DFT results

| formula | space group | case | method | smallest-magnitude principal value of the ¹⁴N hyperfine tensor [MHz] | principal component of A(¹⁴N) with the second-largest magnitude [MHz] | ¹⁴N hyperfine A-tensor eigenvalue with the largest absolute value [MHz] | core-polarization correction to the ¹⁴N Fermi-contact hyperfine coupling [MHz] |
|---|---|---|---|---|---|---|---|
| β-Si3N4 | P63/m | interstitial N, charge +2, spin 1/2, about Cs symmetry, nucleus: N with 1 N at 1.17 Å and 1 Si at 1.74 Å, part of the defect and with the most spin | hybrid DFT (HSE06) | 0.49 | -5.85 | 98.1 | -35.7 |